Computed values

| Crystal | Case | Theory | Remark | Result |
|---|---|---|---|---|
| bare monoclinic ZrO2(-111) | ordered monolayer of the carboxylic acid C12H25NO2 (R-COOH → RCOO* + H*, R = 11-aminoundecyl, H* on a surface anion) | rev-vdW-DF2 | not checked against measurements; a small difference, which magnifies errors | reaction energy per added molecule (on going from 2.25 to 4.51 per nm², negative if favourable) -2.5 eV |
| bare Rh(111) | ordered monolayer of the carboxylic acid C12H24O3 (R-COOH → RCOO* + ½ H2, R = 11-hydroxyundecyl) | r²SCAN+rVV10 on rev-vdW-DF2 geometries | not checked against measurements; a small difference, which magnifies errors | reaction energy per added molecule (on going from 4.02 to 4.60 per nm², negative if favourable) -1.9 eV; reaction energy per added molecule (on going from 4.60 to 5.36 per nm², negative if favourable) -1.2 eV |
| adsorbate-free Cu(110) surface | ordered monolayer of the thiol C6H6S (R-SH → RS* + ½ H2, R = phenyl) | rev-vdW-DF2 | not checked against measurements; without the metal adatoms that real thiolates bind; a thicker slab binds a little more weakly; a small difference, which magnifies errors | reaction energy per added molecule (on going from 3.72 to 4.46 per nm², negative if favourable) -1.0 eV |
| pristine TiN(100) | ordered monolayer of the phosphonic acid C11H26NO3P (R-PO(OH)2 → RPO3H* + ½ H2, R = 11-aminoundecyl) | optB88-vdW on rev-vdW-DF2 geometries | not checked against measurements; a small difference, which magnifies errors | reaction energy per added molecule (on going from 3.20 to 3.74 per nm², negative if favourable) -5.2 eV; reaction energy per added molecule (on going from 3.74 to 4.48 per nm², negative if favourable) -5.0 eV |
| adsorbate-free Al(111) surface | ordered monolayer of the amine C18H39N (R-NH2 → RNH2*, R = octadecyl) | optB88-vdW on rev-vdW-DF2 geometries | not checked against measurements; a thicker slab binds a little more weakly; a small difference, which magnifies errors | reaction energy per added molecule (on going from 3.63 to 4.15 per nm², negative if favourable) -2.4 eV; reaction energy per added molecule (on going from 4.15 to 4.84 per nm², negative if favourable) -2.2 eV |
| bare θ-TaN(0001), ending in Ta | ordered monolayer of the carboxylic acid C7H6O2 (R-COOH → RCOO* + ½ H2, R = phenyl) | r²SCAN+rVV10 on rev-vdW-DF2 geometries | not checked against measurements; the uncoated surface has a lower, rebuilt form; a small difference, which magnifies errors; at one density or more, a carboxylate has bent over, and binds through its carbon too; at one density or more, a ring has leant over, and binds through its carbons | reaction energy per added molecule (on going from 3.36 to 3.84 per nm², negative if favourable) -3.3 eV |
| bare rutile TiO2(110) | ordered monolayer of the phosphonic acid C6H6F9O3P (R-PO(OH)2 → RPO3H* + H*, R = 1H,1H,2H,2H-perfluorohexyl, H* on a surface anion) | BEEF-vdW on rev-vdW-DF2 geometries | not checked against measurements; sensitive to the slab's thickness; a small difference, which magnifies errors; at one density or more, protons moved, so the layer isn't quite the equation's product | reaction energy per added molecule (on going from 2.61 to 3.49 per nm², negative if favourable) -1.4 eV |
| adsorbate-free Ta(110) surface | ordered monolayer of the thiol C12H10S (R-SH → RS* + ½ H2, R = biphenyl-4-yl) | optB88-vdW on rev-vdW-DF2 geometries | not checked against measurements; a small difference, which magnifies errors; at one density or more, a packing with broken molecules is lower, so the layer may not last | reaction energy per added molecule (on going from 3.72 to 4.35 per nm², negative if favourable) -3.6 eV |
| pristine (110) surface of rutile SnO2 | ordered monolayer of the carboxylic acid C3H6O2 (R-COOH → RCOO* + H*, R = ethyl, H* on a surface anion) | r²SCAN+rVV10 on rev-vdW-DF2 geometries | not checked against measurements; sensitive to the slab's thickness; a small difference, which magnifies errors | reaction energy per added molecule (on going from 2.33 to 3.11 per nm², negative if favourable) -2.0 eV |
| 4H-SiC(0001) with one OH on every top-layer Si atom | ordered monolayer of the silanetriol C4H12O3Si (O-H* + R-Si(OH)3 → O-Si(OH)2R* + H2O, R = butyl) | BEEF-vdW on rev-vdW-DF2 geometries | not checked against measurements; on the hexagonally stacked one of this polytype's two terraces; the silanes aren't cross-linked; a small difference, which magnifies errors | reaction energy per added molecule (on going from 3.49 to 4.07 per nm², negative if favourable) 0.2 eV; reaction energy per added molecule (on going from 4.07 to 4.88 per nm², negative if favourable) 4.1 eV |
| adsorbate-free Ir(111) surface | ordered monolayer of the phosphonic acid C12H24F3O3P (R-PO(OH)2 → RPO3H* + ½ H2, R = 12,12,12-trifluorododecyl) | r²SCAN+rVV10 on rev-vdW-DF2 geometries | not checked against measurements; a thicker slab probably binds a little more strongly; a small difference, which magnifies errors | reaction energy per added molecule (on going from 3.14 to 3.93 per nm², negative if favourable) -2.7 eV; reaction energy per added molecule (on going from 3.93 to 4.49 per nm², negative if favourable) -2.3 eV |
| bare Ag(111) | ordered monolayer of the phosphonic acid C6H2F5O3P (R-PO(OH)2 → RPO3H* + ½ H2, R = pentafluorophenyl) | r²SCAN+rVV10 on rev-vdW-DF2 geometries | not checked against measurements; a small difference, which magnifies errors | reaction energy per added molecule (on going from 2.78 to 3.47 per nm², negative if favourable) -2.5 eV; reaction energy per added molecule (on going from 3.47 to 3.97 per nm², negative if favourable) -1.9 eV |